| Formula | Case | Theory | Remark | Activation barrier from the separately adsorbed reactants [eV] |
|---|---|---|---|---|
| Al(C2H5)3* + RuF5* → Al(C2H5)3F* + RuF4* step on the (110) surface of RuAl with mixed Al/Ru termination | - | RPBE//rev-vdW-DF2 | further bonds break past the saddle | 0.62 |
| reaction HfNF* + H* → HfN* + HF* on Hf/N-terminated HfN(100) | - | optB88-vdW//rev-vdW-DF2 | the same calculation in rev-vdW-DF2 missed its lab check; freeing the products takes more than this barrier; a lower minimum lies just before the saddle; only an estimate, as no saddle converged; a reactant or product has no intact minimum | 2.88 |
| reaction between adsorbed acetylacetonate and adsorbed atomic oxygen forming CH3C(O)CHC(CH2)O* and OH* on Rh(100) | acac: acetylacetonate | r2SCAN+rVV10//rev-vdW-DF2 | the same calculation in rev-vdW-DF2 missed its lab check | 0.91 |
| the reaction Al(CH3CH(CH2)CH3)2* + Ti(N(CH3)2)2Cl2* → Al(CH3CH(CH2)CH3)2Cl* + Ti(N(CH3)2)2Cl* on Al-terminated Al3Ti(110) | - | r2SCAN+rVV10//rev-vdW-DF2 | the same calculation in rev-vdW-DF2 missed its lab check; may include the slab's own magnetism; close to its periodic image, so may depend on the cell's size; only an estimate, as no saddle converged | 0.73 |
| Langmuir–Hinshelwood step Al(N(CH3)2)3* + NiCl2* → Al(N(CH3)2)3Cl* + NiCl* on the Al-terminated Ni2Al3(10-11) slab | - | optB88-vdW//rev-vdW-DF2 | the same calculation in rev-vdW-DF2 missed its lab check | 1.17 |
| CCCHCHO* + O* -> CCCHCO* + OH* on Ir (100) | - | RPBE//rev-vdW-DF2 | - | 1.41 |
| the reaction Si3H8* + F* → SiH3SiH2SiH2* + HF* on Si-terminated MnP-type RhSi(011) (axes b < a < c) precovered with 10.1 F per nm² | 1.58 nm² cell | rev-vdW-DF2 | this method missed its lab check on clean surfaces' barriers; the surface itself rearranges; the layer rearranges into a lower form than its reference; the layer has a lower arrangement that the search missed; may include a further rebuilding of the surface; only an estimate, as no saddle converged | 2.54 |
| *Zr(CH3)2 + *H → *Zr(CH3) + *CH4 on ZrAl3(110) (D0₂₃, Al-terminated) | - | rev-vdW-DF2 | this method missed its lab check; the saddle is only one stage's, and another may be higher; DFT didn't follow the whole path | 0.88 |
| amidinate-to-amidine conversion on Co(0001) (iPr-amd* + H2O2* → HiPr-amd* + OOH*) | HiPr-amd: N,N'-diisopropylacetamidine, iPr-amd: N,N'-diisopropylacetamidinate | optB88-vdW//rev-vdW-DF2 | the same calculation in rev-vdW-DF2 missed its lab check; the path may rise further; only an estimate, as no saddle converged; a reactant or product has no intact minimum; further bonds break past the saddle | 0.30 |
| reaction Ni(CH2CHCH2)(Cp)* + H* → Ni(CH2CHCH2)* + CpH* on Al/Ni-terminated NiAl(110) precovered with 10.7 H per nm² | lateral cell area: 0.94 nm² | optB88-vdW//rev-vdW-DF2 | the same calculation in rev-vdW-DF2 missed its lab check on clean surfaces' barriers; the layer rearranges into a higher form than its reference, and a lower one may exist; the path may rise further; only an estimate, as no saddle converged | 1.19 |
| Langmuir–Hinshelwood step Ni(CH2CHCH2)2* + H* → Ni(CH2CHCH2)* + CH3CHCH2* on the Ni-terminated (100) face of δ-Ni2Si (lattice parameters b < a < c) | - | RPBE//rev-vdW-DF2 | the barrier may be far too high, as the path may not begin at the reactant's lowest pose | 0.84 |
| reaction Si2H6* + F* → SiH3SiH2* + HF* on Ru/Si-terminated CsCl-type RuSi(110) precovered with 12.3 F per nm² | lateral cell area: 0.97 nm² | r2SCAN+rVV10//rev-vdW-DF2 | the same calculation in rev-vdW-DF2 missed its lab check on clean surfaces' barriers; the surface itself rearranges; the layer rearranges into a lower form than its reference; an adsorbed state may be short-lived; it may split as it lands; the layer has a lower arrangement that the search missed; may include a further rebuilding of the surface; only an estimate, as no saddle converged | 1.04 |
| the reaction NH3* + F* → NH2* + HF* on Ru(0001) precovered with 11.8 F per nm² | 1.02 nm² cell | optB88-vdW//rev-vdW-DF2 | the same calculation in rev-vdW-DF2 missed its lab check on clean surfaces' barriers | 1.62 |
| elementary step H2O(ads) + F(ads) → HF(ads) + OH(ads) on η2-CuAl(001) (Al/Cu termination, axes b < c < a) | - | r2SCAN+rVV10//rev-vdW-DF2 | the same calculation in rev-vdW-DF2 missed its lab check; a lower minimum lies just before the saddle | 1.17 |
| step in which adsorbed MoI4 and adsorbed SiH3 react to give adsorbed MoI3 and adsorbed SiH3I on Si-terminated Mo5Si3(110) | - | rev-vdW-DF2 | this method missed its lab check; only an estimate, as no saddle converged | 0.88 |
| reaction Mo((CH3)3CN)2(N(CH3)2)2* + O* → Mo(CH3C(CH2)(CH3)N)((CH3)3CN)(N(CH3)2)2* + OH* on Mo(321) precovered with 7.8 O per nm² | lateral cell area: 1.67 nm² | optB88-vdW//rev-vdW-DF2 | the same calculation in rev-vdW-DF2 missed its lab check on clean surfaces' barriers; the layer rearranges into a higher form than its reference, and a lower one may exist; it may split as it lands | 1.50 |
| the reaction ScI* + H* → Sc* + HI* on Sc/Si-terminated ScSi(010) (axes c < a < b) | - | optB88-vdW//rev-vdW-DF2 | the same calculation in rev-vdW-DF2 missed its lab check; a lower minimum lies just before the saddle; the saddle is mainly another motion than the bond's breaking | 2.90 |
| surface reaction H2O* + Cl* → HCl* + OH* on NiSi(010) (setting b < a < c) with a mixed Ni/Si surface termination | - | r2SCAN+rVV10//rev-vdW-DF2 | the same calculation in rev-vdW-DF2 missed its lab check; the top lies below the separated reactants or products | 0.49 |
| reaction of adsorbed Pt(acac) with adsorbed O to give adsorbed Pt and adsorbed CH3C(O)2CHC(CH3)O on Pt(111) | acac: acetylacetonate | optB88-vdW//rev-vdW-DF2 | the same calculation in rev-vdW-DF2 missed its lab check; the path may rise further; the barrier may be too low, as DFT didn't follow the whole path; only an estimate, as no saddle converged | 1.79 |
| CH3C(CH2)(CH3)NH2* + O* -> CH3C(CH)(CH3)NH2* + OH* on W (110) | - | r2SCAN+rVV10//rev-vdW-DF2 | the same calculation in rev-vdW-DF2 missed its lab check | 1.40 |
| reaction Hf(CH3O)(MeCp)2(CH3)* + H* → Hf(MeCp)2(CH3)* + CH3OH* on Si-terminated HfSi(210) (axes b < c < a) | - | rev-vdW-DF2 | this method missed its lab check | 1.69 |
| step NiCl2* + Si* → NiCl* + SiCl* on Si-terminated NiSi2(111) at a pre-existing Si coverage of 15.6 per nm² | lateral cell area: 1.15 nm² | optB88-vdW//rev-vdW-DF2 | the same calculation in rev-vdW-DF2 missed its lab check on clean surfaces' barriers; an adsorbed state may be short-lived; it may split as it lands; the surface itself rearranges; a lower path, on which other bonds change too, may exist; the path may rise further; only an estimate, as no saddle converged | 0.64 |
| reaction Co(EtCp)2* + H* → Co(EtCp)* + EtCpH* on Co/Si-terminated CoSi2(110) | EtCpH: 1-ethylcyclopentadiene | RPBE//rev-vdW-DF2 | DFT didn't follow the whole path | 2.05 |
| the reaction TiCl4* + SiCl3* → TiCl3* + SiCl4* on Si/Ti-terminated Ti5Si3(0001) | - | optB88-vdW//rev-vdW-DF2 | the same calculation in rev-vdW-DF2 missed its lab check; the program warned about an electronic state; a much lower path may exist; only an estimate, as no saddle converged; further bonds break past the saddle | 1.75 |